Simulation summary

Cu₂GaTe₄Zn (space group Aem2, #39) / HSE06 hybrid DFT (remark: doubtful: it includes the strain energy of another functional's geometry) / formation enthalpy: -0.36 eV per atom
Co3Ni (space group I4/mmm) / TM (remark: doubtful: it includes the strain energy of another functional's geometry) / formation enthalpy: -0.01 eV per atom
Ga₅In₂PSb₆ (space group R3m, #160) / DFT-LDA (remark: doubtful: it includes the strain energy of another functional's geometry) / formation enthalpy: -0.09 eV per atom
Ag₂AlCuS₄ (space group I4̄, #82) / r2SCAN meta-GGA / formation enthalpy: -0.48 eV per atom
Ca₈Rh (space group Fm3̄m, #225) / mBEEF / formation enthalpy: -0.12 eV per atom
C₁₈H₁₀Cl₂As₂O₄ (space group P2₁/c, #14) / r2SCAN+D3(BJ) / formation enthalpy: -0.15 eV per atom
Mg3Pd4Cd2 (space group P-3m1) / HSE06 hybrid DFT / formation enthalpy: -0.67 eV per atom
BaCa₃H₄Mg₄Sb₄ (space group I4mm, #107) / DFT (PBEsol) / formation enthalpy: -0.67 eV per atom
ZnInAsSe (space group R3m) / SCAN (remark: doubtful: it includes the strain energy of another functional's geometry) / formation enthalpy: -0.51 eV per atom
LiCo2SbSe4 (space group I-42m) / r2SCAN meta-GGA / formation enthalpy: -0.23 eV per atom
Au₂In₃Ni (space group P3m1, #156) / DFT (PBEsol) / formation enthalpy: 0.04 eV per atom
Cr₃W (space group Immm, #71) / PET-OMat-S (machine-learned potential) / formation enthalpy: 0.07 eV per atom
Al₂AsP (space group R3̄m, #166) / PET-OMat-S (machine-learned potential) / formation enthalpy: -0.28 eV per atom
La₃MgO (space group Pmmm, #47) / DFT (PBEsol) / formation enthalpy: -1.15 eV per atom
NiPt₂Ta (space group I4/mmm, #139) / DFT (PBEsol) / formation enthalpy: -0.68 eV per atom
C₂Cr₂Ta (space group R3̄m, #166) / r2SCAN meta-GGA / formation enthalpy: -0.09 eV per atom
CoPtSi₄ (space group R3̄m, #166) / rSCAN (remark: doubtful: it includes the strain energy of another functional's geometry) / formation enthalpy: -0.40 eV per atom
NbS₄Ti (space group C2/m, #12) / HSE06 hybrid DFT (remark: doubtful: it includes the strain energy of another functional's geometry) / formation enthalpy: -1.05 eV per atom
Ti3Nb2C4 (space group C2/m) / r2SCAN meta-GGA / formation enthalpy: -0.92 eV per atom
Ge₇Y₃ (space group Cmmm, #65) / r2SCAN meta-GGA / formation enthalpy: -0.54 eV per atom
Ca₂GaTe₄ (space group P2₁/m, #11) / GAM (remark: doubtful: it includes the strain energy of another functional's geometry) / formation enthalpy: -0.64 eV per atom
Al₂Fe₅ (space group R3̄m, #166) / r2SCAN meta-GGA (remark: doubtful: it includes the strain energy of another functional's geometry) / formation enthalpy: -0.19 eV per atom
Mg₂O₇Ta₂ (space group C2/m, #12) / r2SCAN meta-GGA / formation enthalpy: -3.07 eV per atom
HgPb₃Se₂Te₂ (space group Amm2, #38) / PET-OMat-S (machine-learned potential) / formation enthalpy: -0.37 eV per atom
Al₃Ge₂Mn₃Si (space group Aem2, #39) / DFT (PBEsol) / formation enthalpy: -0.32 eV per atom
Al₅As₄Bi₃Ga₂ (space group R3m, #160) / optPBE-vdW / formation enthalpy: -0.22 eV per atom
F₃O₃Tl₃W (space group R3, #146) / DFT (PBEsol) / formation enthalpy: -1.90 eV per atom
AlMo₂Ni₃ (space group P4/mmm, #123) / r2SCAN meta-GGA / formation enthalpy: -0.19 eV per atom
AlCuPt (space group Imma, #74) / WC (remark: doubtful: it includes the strain energy of another functional's geometry) / formation enthalpy: -0.43 eV per atom
PtAgF6 (space group R-3), started as R-3 / r2SCAN meta-GGA / formation enthalpy: -1.45 eV per atom
Cr₂S₃Se (space group P3m1, #156) / vdW-DF-cx (remark: doubtful: it includes the strain energy of another functional's geometry) / formation enthalpy: -0.76 eV per atom
BaCaIn2Bi4 (space group Imma) / r2SCAN meta-GGA / formation enthalpy: -0.48 eV per atom